When intermetallic YScAgCu (P4mm) is calculated with r²SCAN+SOC, the density of states within about 0.4 eV of the Fermi energy is 0.722 states/eV per atom.
We ran rVV10 on Nb2CSTe (P3m1) and found that its c44 is 22.51 GPa and its Poisson's ratio (Voigt–Reuss–Hill average) is 0.238.
We ran GGA-PBEsol on a thin film exposing the (100) face of intermetallic ZrTiAg (~9 Å thick) and found that its cell parameter a is 3.090 angstrom, its b-axis lattice constant is 11.66 angstrom, its mean nearest-neighbor separation is 2.797 angstrom and its vertical height h between the lowest and highest atoms is 7.954 angstrom.
We ran HSE06+D3 on TlInCl6 (C2) and found that its average nearest-neighbor distance around In (CN = 6) is 2.531 angstrom and its average nearest-neighbor distance around Tl (CN = 6) is 2.597 angstrom.
We ran vdW-DF2 on cobalt copper nickel phosphide (Co4CuNi3P4) (I-42m) and found that its computed band gap Eg is 0.00 eV.
When a thin film exposing the (111) face of V (~8 Å thick) is calculated with HISS, the computed band gap Eg is 0.00 eV.
When Ba3Cu6SiGe2 (C2/m) is calculated with GGA-PBEsol, the bulk modulus is 61 GPa.
When the (11-20) surface plane of intermetallic Ni2AuSn4 (R-3m) (10.5 Å slab) is calculated with r²SCAN, the WF is 4.56 eV.